Calculated properties

[r2SCAN+rVV10] Ti(OMe)4 adsorbed on hydroxylated monoclinic ZrO2(-111), with 4.5 bridging OH per nm², non-dissociative adsorption, θ = 0.75 nm⁻² (remark: a bond of the surface opens): shortest bond from adsorbate O to surface Zr = 2.19 Å, shortest bond from adsorbate Ti to surface O = 2.03 Å, shortest hydrogen bond (O-H···O, from the surface's H to the acceptor) = 1.65 Å, largest change in Ti-O bond length on adsorption = 0.167 Å, largest change in C-O bond length on adsorption = 0.020 Å